[PBE+D3(BJ)] GeSi₂O₆ [C222], (010) in-plane biaxial strain of +1.6%: mean electron mass = 0.54 electron masses
[LDA] LiAlTi2O6 [Pmm2], at 3 GPa (remark: doubtful): mean electron mass = 2.25 electron masses
[revPBE] scandium indium nitride (ScInN₂) [R-3m], +4.5% [1-100] uniaxial strain: mean electron mass = 0.21 electron masses
[GFN1-xTB (tight binding)] PbSi₄C₅ [I-4]: mean electron mass = 0.41 electron masses
[RPBE] ZnSc₂SiO₆ [P-6m2]: mean electron mass = 0.59 electron masses
[rev-vdW-DF2] Ge₄SSe₂Te [Pm], +3.6% [100] uniaxial strain: mean electron mass = 0.36 electron masses
[PBE+D3] 3C-SiC, (111) in-plane biaxial strain of +1.5%: mean electron mass = 0.30 electron masses [experimental value: unstrained SiC (zincblende, F-43m): electron mass 0.31 m_e]
[rev-vdW-DF2] SnGeSeTe [Pmn2₁], -0.75% [100] uniaxial strain (remark: doubtful: the gap is so narrow that the bands may be inverted): mean electron mass = 0.23 electron masses
[r2SCAN] strontium lead tin oxide (SrPbSn₂O₆) [P4/mmm]: mean electron mass = 0.26 electron masses
[PBE] Ti₂Ba₂O₅S [Pmm2]: mean electron mass = 0.59 electron masses
[LDA] GeO₂ [C222₁]: mean electron mass = 0.48 electron masses
[PBEsol] hexagonal GaInO₃: mean electron mass = 0.19 electron masses
[PBEsol] rock-salt SrTe [Fm-3m], -1.6% biaxial strain in the (001) plane (remark: doubtful): mean electron mass = 0.32 electron masses
[r2SCAN] InAlN2 [Cm], +3.6% uniaxial strain along [010]: mean electron mass = 0.19 electron masses
[PBE] lead titanium tin oxide (Pb₂TiSnO₆) [I4mm], (001) in-plane biaxial strain of +1.5%: mean electron mass = 0.71 electron masses
[TPSS] ScAl3O6 [Cm] (remark: doubtful): mean electron mass = 1.07 electron masses